Computed values

formula & system & method & remark & result \\
\hline
gaseous Fe(O2CH) & name: (formato)iron & B2GP-PLYP-D3(BJ)//ωB97X-D3(BJ) & not checked against measurements; a ground state's spin is unsure & IP_vert 7.65 eV; adiabatic IE 7.42 eV; EA (vertical) 0.76 eV; AEA 0.97 eV \\
gaseous MoCp(allyl)(CO) & name: (allyl)(carbonyl)(cyclopentadienyl)molybdenum & B2GP-PLYP-D3(BJ)//ωB97X-D3(BJ) & not checked against measurements; a ground state's spin is unsure & IP_vert 6.97 eV; adiabatic IE 6.36 eV; EA (vertical) 1.01 eV; AEA 1.34 eV \\
gaseous IrMeCl2 & name: dichloro(methyl)iridium & r2SCAN-D4//ωB97X-D3(BJ) & not checked against measurements & IP_vert 9.13 eV; EA (vertical) 2.35 eV; AEA 2.52 eV; VDE (anion) 2.66 eV \\
gaseous YF2 & name: yttrium difluoride & r2SCAN-D4//ωB97X-D3(BJ) & not checked against measurements & IP_vert 6.52 eV; EA (vertical) 0.96 eV; AEA 0.98 eV; VDE (anion) 1.03 eV \\
gaseous AlH(NEtMe) & name: (ethylmethylamido)hydridoaluminium & ωB97M-V//ωB97X-D3(BJ) & not checked against measurements & IP_vert 7.20 eV; adiabatic IE 6.07 eV; EA (vertical) 0.66 eV; AEA 1.16 eV; VDE (anion) 1.41 eV \\
gaseous TaClBr & name: bromochlorotantalum & CCSD(T)//ωB97X-D3(BJ) & not checked against measurements; a ground state's spin is unsure & IP_vert 7.99 eV; adiabatic IE 7.74 eV; EA (vertical) 1.61 eV; AEA 1.63 eV; VDE (anion) 1.67 eV \\
gaseous VCl3I & name: trichloroiodovanadium & CCSD(T)//ωB97X-D3(BJ) & not checked against measurements; a large triples correction & IP_vert 8.55 eV; adiabatic IE 8.56 eV; AEA 3.84 eV \\
gaseous Si(NMe2)3(OH) & name: tris(dimethylamino)(hydroxy)silane & B2GP-PLYP-D3(BJ)//ωB97X-D3(BJ) & not checked against measurements & IP_vert 7.82 eV; adiabatic IE 7.16 eV \\